Si vacancy with 4 N in place of 4 C beside it near the interface of SiO2 on the polar faces of 4H-SiC, d = 3.2 Å into 4H-SiC, interface 1: SiO2/Si-face 4H-SiC(0001) by HISS (remark: one site in one model; the defect moves or rebonds away from this site; not checked against measurements) => passivation reaction energy (negative if exothermic) exchanging atoms with N2 molecules and graphite (Fermi level at mid-gap of 4H-SiC) -13.05 eV